Q: What does r2SCAN give for 4H-SnS2 in P63mc (temperature: 600, doping: 20)?
A: The conductivity mass with 10²⁰ electrons per cm³ at 600 K is 0.46 mₑ, the complexity factor with 10²⁰ electrons per cm³ at 600 K is 3.4, the peak power factor with electrons at 600 K for 10 fs along the best axis is 38.9 μW/(cm K²), the conductivity mass with 10²⁰ holes per cm³ at 600 K is 1.73 mₑ, the complexity factor with 10²⁰ holes per cm³ at 600 K is 4.7 and the peak power factor with holes at 600 K for 10 fs along the best axis is 78.4 μW/(cm K²).

Q: What does r2SCAN give for LiBaP in P63/mmc (temperature: 600, doping: 20)?
A: The conductivity mass with 10²⁰ electrons per cm³ at 600 K is 0.51 mₑ, the complexity factor with 10²⁰ electrons per cm³ at 600 K is 5.0, the peak power factor with electrons at 600 K for 10 fs along the best axis is 48.2 μW/(cm K²), the conductivity mass with 10²⁰ holes per cm³ at 600 K is 0.77 mₑ, the complexity factor with 10²⁰ holes per cm³ at 600 K is 2.0 and the peak power factor with holes at 600 K for 10 fs along the best axis is 28.2 μW/(cm K²).

Task: estimate the r2SCAN result for SrMg3Sb2H2 in P-3m1 (temperature: 600, doping: 20).
Answer: conductivity mass with 10²⁰ electrons per cm³ at 600 K 0.39 mₑ, complexity factor with 10²⁰ electrons per cm³ at 600 K 2.9, peak power factor with electrons at 600 K for 10 fs along the best axis 47.2 μW/(cm K²), conductivity mass with 10²⁰ holes per cm³ at 600 K 0.99 mₑ, complexity factor with 10²⁰ holes per cm³ at 600 K 1.3 and peak power factor with holes at 600 K for 10 fs along the best axis 43.4 μW/(cm K²)

Task: estimate the r2SCAN result for PtUO4 in Immm (temperature: 600, doping: 20).
Answer: conductivity mass with 10²⁰ electrons per cm³ at 600 K 10.95 mₑ, complexity factor with 10²⁰ electrons per cm³ at 600 K 0.5, peak power factor with electrons at 600 K for 10 fs along the best axis 32.7 μW/(cm K²), conductivity mass with 10²⁰ holes per cm³ at 600 K 1.47 mₑ, complexity factor with 10²⁰ holes per cm³ at 600 K 1.9 and peak power factor with holes at 600 K for 10 fs along the best axis 66.0 μW/(cm K²)

Task: estimate the r2SCAN result for HgUO4 in R-3m (temperature: 600, doping: 20).
Answer: conductivity mass with 10²⁰ electrons per cm³ at 600 K 8.08 mₑ, complexity factor with 10²⁰ electrons per cm³ at 600 K 0.9, peak power factor with electrons at 600 K for 10 fs along the best axis 31.5 μW/(cm K²), conductivity mass with 10²⁰ holes per cm³ at 600 K 1.82 mₑ, complexity factor with 10²⁰ holes per cm³ at 600 K 4.0 and peak power factor with holes at 600 K for 10 fs along the best axis 61.7 μW/(cm K²)

Q: What does r2SCAN give for RbAuTe in Cmcm (temperature: 600, doping: 20)?
A: The conductivity mass with 10²⁰ electrons per cm³ at 600 K is 0.36 mₑ, the complexity factor with 10²⁰ electrons per cm³ at 600 K is 2.1, the peak power factor with electrons at 600 K for 10 fs along the best axis is 40.0 μW/(cm K²), the conductivity mass with 10²⁰ holes per cm³ at 600 K is 0.48 mₑ, the complexity factor with 10²⁰ holes per cm³ at 600 K is 2.7 and the peak power factor with holes at 600 K for 10 fs along the best axis is 73.1 μW/(cm K²).

Q: What does r2SCAN give for KSnAs in P63mc (temperature: 600, doping: 20)?
A: The conductivity mass with 10²⁰ electrons per cm³ at 600 K is 0.29 mₑ, the complexity factor with 10²⁰ electrons per cm³ at 600 K is 6.0, the peak power factor with electrons at 600 K for 10 fs along the best axis is 64.6 μW/(cm K²), the conductivity mass with 10²⁰ holes per cm³ at 600 K is 0.51 mₑ, the complexity factor with 10²⁰ holes per cm³ at 600 K is 1.7 and the peak power factor with holes at 600 K for 10 fs along the best axis is 30.9 μW/(cm K²).

Task: estimate the r2SCAN result for Li2CuTaSe4 in P-42m (temperature: 600, doping: 20).
Answer: conductivity mass with 10²⁰ electrons per cm³ at 600 K 1.41 mₑ, complexity factor with 10²⁰ electrons per cm³ at 600 K 1.2, peak power factor with electrons at 600 K for 10 fs along the best axis 21.2 μW/(cm K²), conductivity mass with 10²⁰ holes per cm³ at 600 K 2.27 mₑ, complexity factor with 10²⁰ holes per cm³ at 600 K 1.5 and peak power factor with holes at 600 K for 10 fs along the best axis 38.7 μW/(cm K²)

Task: estimate the r2SCAN result for CaNd3ON3 in P4/mmm (temperature: 600, doping: 20).
Answer: conductivity mass with 10²⁰ electrons per cm³ at 600 K 0.26 mₑ, complexity factor with 10²⁰ electrons per cm³ at 600 K 1.8, peak power factor with electrons at 600 K for 10 fs along the best axis 22.3 μW/(cm K²), conductivity mass with 10²⁰ holes per cm³ at 600 K 0.52 mₑ, complexity factor with 10²⁰ holes per cm³ at 600 K 4.7 and peak power factor with holes at 600 K for 10 fs along the best axis 91.9 μW/(cm K²)

Task: estimate the r2SCAN with spin-orbit coupling result for Hg3O in C2/c (temperature: 600, doping: 20).
Answer: conductivity mass with 10²⁰ electrons per cm³ at 600 K 0.50 mₑ, peak power factor with electrons at 600 K for 10 fs 23.2 μW/(cm K²), peak power factor with electrons at 600 K for 10 fs along the best axis 33.3 μW/(cm K²), conductivity mass with 10²⁰ holes per cm³ at 600 K 0.65 mₑ, peak power factor with holes at 600 K for 10 fs 20.7 μW/(cm K²) and peak power factor with holes at 600 K for 10 fs along the best axis 31.1 μW/(cm K²)

Task: estimate the r2SCAN result for Cu2SiSe3 in Imm2 (temperature: 600, doping: 20).
Answer: conductivity mass with 10²⁰ electrons per cm³ at 600 K 0.38 mₑ, complexity factor with 10²⁰ electrons per cm³ at 600 K 3.3, conductivity mass with 10²⁰ holes per cm³ at 600 K 0.66 mₑ, complexity factor with 10²⁰ holes per cm³ at 600 K 2.1 and two-signed Seebeck coefficient at 600 K 11 μV/K

Task: estimate the r2SCAN result for BaSn2As2 in R-3m (temperature: 600, doping: 20).
Answer: conductivity mass with 10²⁰ electrons per cm³ at 600 K 0.33 mₑ, complexity factor with 10²⁰ electrons per cm³ at 600 K 2.7, peak power factor with electrons at 600 K for 10 fs along the best axis 29.3 μW/(cm K²), ratio of the best axis's peak power factor with electrons at 600 K to the worst axis's at that doping 2.0, complexity factor with 10²⁰ holes per cm³ at 600 K 2.2 and ratio of the best axis's peak power factor with holes at 600 K to the worst axis's at that doping 1.8

Q: What does r2SCAN give for NaCuTe in P4/nmm (temperature: 600, doping: 20)?
A: The conductivity mass with 10²⁰ electrons per cm³ at 600 K is 0.27 mₑ, the complexity factor with 10²⁰ electrons per cm³ at 600 K is 3.1, the peak power factor with electrons at 600 K for 10 fs along the best axis is 57.4 μW/(cm K²), the conductivity mass with 10²⁰ holes per cm³ at 600 K is 0.74 mₑ, the complexity factor with 10²⁰ holes per cm³ at 600 K is 1.7 and the peak power factor with holes at 600 K for 10 fs along the best axis is 35.1 μW/(cm K²).

Q: What does r2SCAN give for AlSnTe in R-3m (temperature: 600, doping: 20)?
A: The conductivity mass with 10²⁰ electrons per cm³ at 600 K is 0.33 mₑ, the complexity factor with 10²⁰ electrons per cm³ at 600 K is 6.1, the peak power factor with electrons at 600 K for 10 fs along the best axis is 49.3 μW/(cm K²), the conductivity mass with 10²⁰ holes per cm³ at 600 K is 0.39 mₑ and the complexity factor with 10²⁰ holes per cm³ at 600 K is 0.6.